First-principles data

MoPt2Si2Ge, (010) film, about 9 Å thick (on the ordered crystal's own axes), with Ni for the outermost Si by optB88-vdW → density of states within about 0.2 eV of the Fermi level 0.980 states/eV per atom
Y2NiAl4Si2 (I4/mmm), (001) surface, 9.5 Å film by DFT (LDA) → density of states within about 0.2 eV of the Fermi level 0.692 states/eV per atom
Al5 Ni2 Ti1 (I4/mmm, No. 139), (100) surface plane, slab thickness = 3.9 Å by SG4 → density of states within about 0.2 eV of the Fermi level 0.835 states/eV per atom
MoRh (P4/mmm), (110) surface, 5.8 Å film by DFT-PBEsol → density of states within about 0.2 eV of the Fermi level 1.288 states/eV per atom